{"formula": "CsGaO2", "sg": "I-42d", "xc": "DFT-HSE06", "calculated minimum vertical gap between the valence and conduction bands [eV]": 4.90, "calculated E_g (with SOC) [eV]": 4.88}
{"formula": "orthorhombic Au3Zr", "sg": "Pmmn, No. 59", "case": "(1 0 0) slab", "xc": "r2SCAN+rVV10", "WF [eV]": 4.74}
{"formula": "cubic thorium monosulfide", "sg": "Fm-3m, No. 225", "case": "(1 0 0) slab", "experiment": "ThS (Fm-3m): work function 3.4 eV (Richardson value, A = 100 A/cm2K2, thermionic emission)", "xc": "DFT-r2SCAN", "WF [eV]": 2.04}
{"formula": "rhombohedral Hf6ON", "sg": "R-3, No. 148", "xc": "r2SCAN+rVV10", "magnetic moment per atom [Bohr magnetons per atom]": 0.00}
{"formula": "cubic W3Ti", "sg": "Fm-3m, No. 225", "xc": "DFT-r2SCAN", "heat of formation [eV per atom]": -0.04}
{"formula": "monoclinic K3LaP2O8", "sg": "P21/m, No. 11", "xc": "r2SCAN+rVV10", "calculated VBM–CBM gap [eV]": 5.37}
{"formula": "orthorhombic BiNiLa2", "sg": "Pnma, No. 62", "xc": "DFT-r2SCAN", "crystallographic density D_x [g/cm3]": 7.74, "energy relative to competing phases [meV/atom]": 0, "energy of cohesion [eV per atom]": 4.49, "DOS at the Fermi level [per eV per atom]": 0.19}
{"formula": "tetragonal RuCoNd2Si2", "sg": "P-4m2, No. 115", "xc": "DFT-r2SCAN", "atomic volume [Å3/atom]": 19.6}
{"formula": "orthorhombic Sn2RhCa", "sg": "Cmcm, No. 63", "case": "neutral Sn vacancy", "xc": "DFT-r2SCAN", "change in total supercell magnetisation on introducing a vacancy [Bohr magnetons]": 0.00}
{"formula": "Pb7CdZr4Ti4O24", "sg": "Fmm2", "xc": "r2SCANh", "calculated VBM–CBM gap [eV]": 3.38}
{"formula": "hexagonal tantalum monosulfide", "sg": "P-6m2, No. 187", "xc": "DFT-r2SCAN", "remark": "with most of the surface rearranged", "{0001} Wulff area fraction [%]": 28.1}
{"formula": "orthorhombic CoFeSm", "sg": "Imma, No. 74", "xc": "DFT-r2SCAN", "remark": "44% if the elements aren't told apart", "percentage of total facet area from the dominant form in the equilibrium morphology [%]": 29}